Calculated properties

1. ordered CoGe₀.₅Si₀.₅(001) surface (P2₁), 9.0 Å thick film: AM05 theoretical bandgap energy 0.00 eV
2. TiCoGe (P-62m): WC theoretical bandgap energy 0.00 eV